Calculated properties

| Compound | Case | Method | Remark | Result |
|---|---|---|---|---|
| amorphous InGaZnO_x (In/Ga/Zn molar ratio 3/1/1) | O atom (bonded to 3 In; 2.11 Å from the defect) at interstitial H (charge +1; as a hydroxyl; nearest metals Zn at 2.4 Å, In at 2.6 Å, In at 2.7 Å, In at 2.8 Å and In at 3.4 Å) | DFT (r2SCAN) | not checked against measurements; a learned potential made the glass; without the cell's charged background, about 0.2 eV higher per unit of positive charge; with the core hole its sign may differ | initial-state oxygen 1s core-electron binding energy minus its mean value in the film without defects -0.44 eV; initial-state O 1s core-level binding energy shift relative to the same atom in the defect-free structure 0.11 eV |
| non-crystalline In-Ga oxide of metal composition In:Ga = 1:5 | O atom (bonded to 1 In and 2 Ga; 2.76 Å from the defect) at an O vacancy (charge 0; the missing O was bonded to 3 Ga; nearest metals Ga at 1.5 Å, Ga at 1.6 Å, Ga at 2.3 Å, In at 3.5 Å and Ga at 3.7 Å) | DFT (r2SCAN) | not checked against measurements; a learned potential made the glass; with the core hole its sign may differ | initial-state oxygen 1s core-electron binding energy minus its mean value in the film without defects 0.04 eV; initial-state O 1s core-level binding energy shift relative to the same atom in the defect-free structure -0.21 eV |
| amorphous In-Ga-Zn oxide (In:Ga:Zn = 1:4:1) | O atom (bonded to 2 Ga and 1 Zn; 3.33 Å from the defect) at interstitial H (charge -1; as H on metal; nearest metals Zn at 1.8 Å, In at 1.9 Å, Ga at 2.9 Å, Zn at 2.9 Å and In at 3.1 Å) | DFT (r2SCAN) | not checked against measurements; a learned potential made the glass; usually not the lowest form at this charge; without the cell's charged background, about 0.2 eV higher per unit of positive charge; with the core hole its sign may differ | initial-state oxygen 1s core-electron binding energy minus its mean value in the film without defects -0.15 eV; initial-state O 1s core-level binding energy shift relative to the same atom in the defect-free structure -0.03 eV |
| amorphous InGaZnO_x (In/Ga/Zn molar ratio 2/1/3) | O atom (bonded to 2 In and 2 Zn; 2.80 Å from the defect) at an O vacancy (charge 0; the missing O was bonded to 2 In, 1 Ga and 1 Zn; nearest metals In at 2.3 Å, In at 2.4 Å, Zn at 2.5 Å, Ga at 3.0 Å and Zn at 3.2 Å) | DFT (r2SCAN) | not checked against measurements; a learned potential made the glass; with the core hole its sign may differ | initial-state oxygen 1s core-electron binding energy minus its mean value in the film without defects 0.49 eV; initial-state O 1s core-level binding energy shift relative to the same atom in the defect-free structure 0.34 eV |
| amorphous InGaZnO_x (In/Ga/Zn molar ratio 2/3/1) | O atom (bonded to 3 In and 1 Ga; 3.14 Å from the defect) at interstitial H (charge -1; as a hydroxyl; nearest metals Ga at 2.4 Å, Zn at 2.6 Å, In at 2.8 Å, Ga at 3.0 Å and Ga at 3.1 Å) | DFT (r2SCAN) | not checked against measurements; a learned potential made the glass; metals trap two of the electrons, and in HSE06 such forms are almost never as stable as charge +1; includes a lasting rearrangement of the glass; without the cell's charged background, about 0.2 eV higher per unit of positive charge; with the core hole its sign may differ | initial-state oxygen 1s core-electron binding energy minus its mean value in the film without defects -0.23 eV; initial-state O 1s core-level binding energy shift relative to the same atom in the defect-free structure 0.12 eV |
| non-crystalline In-Zn oxide of metal composition In:Zn = 1:2 | O atom (bonded to 3 In and 1 Zn; 3.22 Å from the defect) at interstitial H (charge -1; as H on metal; nearest metals In at 1.9 Å, Zn at 2.0 Å, In at 2.2 Å, In at 3.2 Å and In at 3.2 Å) | DFT (r2SCAN) | not checked against measurements; a learned potential made the glass; usually not the lowest form at this charge; without the cell's charged background, about 0.2 eV higher per unit of positive charge; with the core hole its sign may differ | initial-state oxygen 1s core-electron binding energy minus its mean value in the film without defects -0.06 eV; initial-state O 1s core-level binding energy shift relative to the same atom in the defect-free structure -0.05 eV |
| amorphous InGaZnO4 | O atom (bonded to 2 Ga and 1 Zn; 3.84 Å from the defect) at an O vacancy with one H 3.5 Å away (charge -1; as H on metal; the missing O was bonded to 3 In and 1 Ga; the metals nearest to the vacant site are In at 1.6 Å, In at 1.8 Å, In at 2.2 Å, Zn at 3.5 Å and Ga at 3.6 Å) | DFT (r2SCAN) | not checked against measurements; a learned potential made the glass; metals trap two of the electrons, and in HSE06 such forms are almost never as stable as charge +1; without the cell's charged background, about 0.2 eV higher per unit of positive charge; with the core hole its sign may differ | initial-state oxygen 1s core-electron binding energy minus its mean value in the film without defects 0.47 eV; initial-state O 1s core-level binding energy shift relative to the same atom in the defect-free structure 0.04 eV |
| non-crystalline Ga-Zn oxide of metal composition Ga:Zn = 2:1 | O atom (bonded to 2 Ga and 1 Zn; 3.71 Å from the defect) at interstitial H (charge -1; as a hydroxyl; nearest metals Ga at 2.4 Å, Ga at 2.4 Å, Ga at 2.7 Å, Zn at 2.8 Å and Ga at 3.1 Å) | DFT (r2SCAN) | not checked against measurements; a learned potential made the glass; metals trap two of the electrons; includes a lasting rearrangement of the glass; without the cell's charged background, about 0.2 eV higher per unit of positive charge; with the core hole its sign may differ | initial-state oxygen 1s core-electron binding energy minus its mean value in the film without defects 0.10 eV; initial-state O 1s core-level binding energy shift relative to the same atom in the defect-free structure -0.12 eV |
| amorphous InGaZnO_x (In/Ga/Zn molar ratio 1/1/4) | O atom (bonded to 2 In and 2 Zn; 3.35 Å from the defect) at an O vacancy (charge 0; the missing O was bonded to 1 In, 1 Ga and 2 Zn; nearest metals Ga at 1.6 Å, Zn at 1.7 Å, In at 2.1 Å, Zn at 2.6 Å and Ga at 3.3 Å) | DFT (r2SCAN) | not checked against measurements; a learned potential made the glass; with the core hole its sign may differ | initial-state oxygen 1s core-electron binding energy minus its mean value in the film without defects -0.10 eV; initial-state O 1s core-level binding energy shift relative to the same atom in the defect-free structure -0.09 eV |
| amorphous InGaZnO_x (In/Ga/Zn molar ratio 1/3/6) | O atom (bonded to 1 Ga and 3 Zn; 3.66 Å from the defect) at an O vacancy (charge +2; the missing O was bonded to 1 Ga and 3 Zn; nearest metals Zn at 2.2 Å, Ga at 2.3 Å, Zn at 2.5 Å, Zn at 2.6 Å and Ga at 3.1 Å) | DFT (r2SCAN) | not checked against measurements; a learned potential made the glass; includes a lasting rearrangement of the glass; without the cell's charged background, about 0.2 eV higher per unit of positive charge; with the core hole its sign may differ | initial-state oxygen 1s core-electron binding energy minus its mean value in the film without defects 0.80 eV; initial-state O 1s core-level binding energy shift relative to the same atom in the defect-free structure 0.14 eV |
| non-crystalline Ga-Zn oxide of metal composition Ga:Zn = 1:2 | O atom (bonded to 1 Ga and 2 Zn; 3.60 Å from the defect) at an O vacancy holding two H (charge +2; as one H on metal and a hydroxyl; the missing O was bonded to 2 Ga and 1 Zn; nearest metals Ga at 1.9 Å, Ga at 1.9 Å, Ga at 2.9 Å, Zn at 3.0 Å and Zn at 3.3 Å) | DFT (r2SCAN) | not checked against measurements; a learned potential made the glass; without the cell's charged background, about 0.2 eV higher per unit of positive charge; with the core hole its sign may differ | initial-state oxygen 1s core-electron binding energy minus its mean value in the film without defects 0.12 eV; initial-state O 1s core-level binding energy shift relative to the same atom in the defect-free structure 0.16 eV |
| non-crystalline In-Zn oxide of metal composition In:Zn = 1:1 | O atom (bonded to 1 In and 3 Zn; 3.05 Å from the defect) at an O vacancy holding one H (charge +1; as H on metal; the missing O was bonded to 1 In and 2 Zn; nearest metals Zn at 1.8 Å, In at 2.1 Å, Zn at 2.4 Å, Zn at 3.4 Å and Zn at 3.5 Å) | DFT (r2SCAN) | not checked against measurements; a learned potential made the glass; the structure isn't a minimum in HSE06; without the cell's charged background, about 0.2 eV higher per unit of positive charge; with the core hole its sign may differ | initial-state oxygen 1s core-electron binding energy minus its mean value in the film without defects 0.16 eV; initial-state O 1s core-level binding energy shift relative to the same atom in the defect-free structure 0.17 eV |
| non-crystalline In-Zn oxide of metal composition In:Zn = 5:1 | O atom (bonded to 3 In and 1 Zn; to 4 In without the defect; 3.36 Å from the defect) at interstitial H (charge -1; as a hydroxyl; nearest metals In at 2.6 Å, In at 2.7 Å, In at 2.7 Å, In at 3.0 Å and In at 3.1 Å) | DFT (r2SCAN) | not checked against measurements; a learned potential made the glass; it may ionize in a larger cell; metals trap two of the electrons, and in HSE06 such forms are almost never as stable as charge +1; includes a lasting rearrangement of the glass; without the cell's charged background, about 0.2 eV higher per unit of positive charge; with the core hole its sign may differ | initial-state oxygen 1s core-electron binding energy minus its mean value in the film without defects 0.30 eV; initial-state O 1s core-level binding energy shift relative to the same atom in the defect-free structure 0.41 eV |
| non-crystalline In-Ga oxide of metal composition In:Ga = 1:2 | O atom (bonded to 4 In; 3.53 Å from the defect) at interstitial H (charge -1; as a hydroxyl; nearest metals Ga at 2.4 Å, Ga at 2.5 Å, Ga at 2.6 Å, Ga at 2.6 Å and In at 2.8 Å) | DFT (r2SCAN) | not checked against measurements; a learned potential made the glass; metals trap two of the electrons, and in HSE06 such forms are almost never as stable as charge +1; includes a lasting rearrangement of the glass; without the cell's charged background, about 0.2 eV higher per unit of positive charge; with the core hole its sign may differ | initial-state oxygen 1s core-electron binding energy minus its mean value in the film without defects -0.14 eV; initial-state O 1s core-level binding energy shift relative to the same atom in the defect-free structure -0.08 eV |
| amorphous In-Ga oxide (In:Ga = 1:1) | O atom (bonded to 1 In and 2 Ga; 2.06 Å from the defect) at an O vacancy (charge +2; the missing O was bonded to 1 In and 2 Ga; nearest metals Ga at 1.8 Å, In at 1.9 Å, Ga at 2.9 Å, Ga at 3.2 Å and In at 3.7 Å) | DFT (r2SCAN) | not checked against measurements; a learned potential made the glass; without the cell's charged background, about 0.2 eV higher per unit of positive charge; with the core hole its sign may differ | initial-state oxygen 1s core-electron binding energy minus its mean value in the film without defects 0.21 eV; initial-state O 1s core-level binding energy shift relative to the same atom in the defect-free structure 0.62 eV |
| amorphous In-Ga-Zn oxide (In:Ga:Zn = 10:1:1) | O vacancy (charge +2) | DFT (r2SCAN) | not checked against measurements; a learned potential made the glass; without the cell's charged background, about 0.2 eV higher per unit of positive charge; with the core hole its sign may differ; some sites aren't minima in HSE06; some sites include a lasting rearrangement of the glass | initial-state O 1s binding energy shift (averaged over O atoms within 4 Å of the defect, relative to the same atoms in the defect-free structure, mean of 33 sites) 0.15 eV; initial-state O 1s core-level shift (CLS) in binding energy, averaged over O within a 4 Å radius of the defect versus the same atoms in the pristine host, lowest among 33 defect sites -0.07 eV; initial-state O 1s core-level shift (CLS) in binding energy, averaged over O within a 4 Å radius of the defect versus the same atoms in the pristine host, highest among 33 defect sites 0.41 eV |
| amorphous InGaZnO_x (In/Ga/Zn molar ratio 2/1/2) | O atom (bonded to 2 In and 1 Ga; to 3 In and 1 Ga without the defect; 2.75 Å from the defect) at an O vacancy (charge +2; the missing O was bonded to 2 In, 1 Ga and 1 Zn; nearest metals Ga at 2.1 Å, Zn at 2.4 Å, In at 2.4 Å, In at 2.7 Å and Ga at 3.0 Å) | DFT (r2SCAN) | not checked against measurements; a learned potential made the glass; includes a lasting rearrangement of the glass; without the cell's charged background, about 0.2 eV higher per unit of positive charge; with the core hole its sign may differ | initial-state oxygen 1s core-electron binding energy minus its mean value in the film without defects 0.14 eV; initial-state O 1s core-level binding energy shift relative to the same atom in the defect-free structure 0.04 eV |
| amorphous In-Ga-Zn oxide (In:Ga:Zn = 5:1:6) | O atom (bonded to 2 In and 2 Zn; to 1 In and 3 Zn without the defect; 2.64 Å from the defect) at an O vacancy holding two H (charge +2; as one H on metal and a hydroxyl; the missing O was bonded to 1 In and 2 Zn; nearest metals Zn at 1.9 Å, Zn at 2.0 Å, In at 2.2 Å, Zn at 2.7 Å and Zn at 3.1 Å) | DFT (r2SCAN) | not checked against measurements; a learned potential made the glass; without the cell's charged background, about 0.2 eV higher per unit of positive charge; with the core hole its sign may differ | initial-state oxygen 1s core-electron binding energy minus its mean value in the film without defects 0.01 eV; initial-state O 1s core-level binding energy shift relative to the same atom in the defect-free structure 0.08 eV |
| non-crystalline Ga-Zn oxide of metal composition Ga:Zn = 5:1 | O atom (bonded to 3 Ga; 3.41 Å from the defect) at an O vacancy (charge 0; the missing O was bonded to 2 Ga and 1 Zn; nearest metals Ga at 1.6 Å, Ga at 1.6 Å, Zn at 2.3 Å, Ga at 2.9 Å and Ga at 3.2 Å) | DFT (r2SCAN) | not checked against measurements; a learned potential made the glass; with the core hole its sign may differ | initial-state oxygen 1s core-electron binding energy minus its mean value in the film without defects -0.27 eV; initial-state O 1s core-level binding energy shift relative to the same atom in the defect-free structure 0.06 eV |
| non-crystalline In-Ga oxide of metal composition In:Ga = 3:1 | O atom (bonded to 4 In; 3.50 Å from the defect) at an O vacancy holding two H (charge +2; as one H on metal and a hydroxyl; the missing O was bonded to 2 In and 2 Ga; nearest metals Ga at 1.8 Å, In at 2.4 Å, Ga at 2.4 Å, In at 2.4 Å and Ga at 3.4 Å) | DFT (r2SCAN) | not checked against measurements; a learned potential made the glass; without the cell's charged background, about 0.2 eV higher per unit of positive charge; with the core hole its sign may differ | initial-state oxygen 1s core-electron binding energy minus its mean value in the film without defects 0.26 eV; initial-state O 1s core-level binding energy shift relative to the same atom in the defect-free structure 0.12 eV |
| amorphous InGaZnO_x (In/Ga/Zn molar ratio 3/2/1) | O atom (bonded to 2 In, 1 Ga and 1 Zn; 3.44 Å from the defect) at interstitial H (charge -1; as H on metal; nearest metals In at 1.8 Å, Ga at 1.9 Å, Ga at 2.3 Å, In at 2.6 Å and Ga at 3.7 Å) | DFT (r2SCAN) | not checked against measurements; a learned potential made the glass; usually not the lowest form at this charge; includes a lasting rearrangement of the glass; without the cell's charged background, about 0.2 eV higher per unit of positive charge; with the core hole its sign may differ | initial-state oxygen 1s core-electron binding energy minus its mean value in the film without defects 0.57 eV; initial-state O 1s core-level binding energy shift relative to the same atom in the defect-free structure 0.12 eV |
| non-crystalline In-Zn oxide of metal composition In:Zn = 1:5 | O atom (bonded to 3 In and 1 Zn; 3.88 Å from the defect) at interstitial H (charge -1; as a hydroxyl; nearest metals Zn at 2.5 Å, Zn at 2.5 Å, Zn at 2.6 Å, Zn at 2.7 Å and In at 2.9 Å) | DFT (r2SCAN) | not checked against measurements; a learned potential made the glass; it may ionize in a larger cell; metals trap two of the electrons, and in HSE06 such forms are almost never as stable as charge +1; includes a lasting rearrangement of the glass; without the cell's charged background, about 0.2 eV higher per unit of positive charge; with the core hole its sign may differ | initial-state oxygen 1s core-electron binding energy minus its mean value in the film without defects 0.28 eV; initial-state O 1s core-level binding energy shift relative to the same atom in the defect-free structure -0.05 eV |
| non-crystalline Ga-Zn oxide of metal composition Ga:Zn = 1:1 | O atom (neighbours Ga at 1.84 Å (which has 4 O), Ga at 1.85 Å (4 O), Ga at 2.01 Å (5 O)), defect-free, quenched sample 4 | DFT (r2SCAN) | not checked against measurements; a learned potential made the glass | initial-state oxygen 1s core-electron binding energy minus its mean value in the film without defects 0.28 eV |
| non-crystalline Ga-Zn oxide of metal composition Ga:Zn = 1:5 | O atom (bonded to 4 Zn; 2.37 Å from the defect) at interstitial H (charge +1; as a hydroxyl; nearest metals Zn at 2.3 Å, Zn at 2.3 Å, Zn at 2.5 Å, Zn at 2.6 Å and Zn at 2.6 Å) | DFT (r2SCAN) | not checked against measurements; a learned potential made the glass; without the cell's charged background, about 0.2 eV higher per unit of positive charge; with the core hole its sign may differ | initial-state oxygen 1s core-electron binding energy minus its mean value in the film without defects -0.01 eV; initial-state O 1s core-level binding energy shift relative to the same atom in the defect-free structure 0.10 eV |